First-principles data

Calculations on tetragonal Ir<sub>2</sub>FeGa in I4/mmm with r2SCAN meta-GGA yield a states at the Fermi level of 0.43 per eV per atom. Calculations on Y3CoIn3Ge2 in P-62m with r2SCAN meta-GGA yield a states at the Fermi level of 0.24 per eV per atom. With r2SCAN meta-GGA, we obtain for cubic Ni<sub>8</sub>RhS<sub>8</sub> in Fm-3m a states at the Fermi level of 0.74 per eV per atom. Calculations on cubic V<sub>3</sub>AuC in Pm-3m with r2SCAN meta-GGA yield a states at the Fermi level of 0.31 per eV per atom.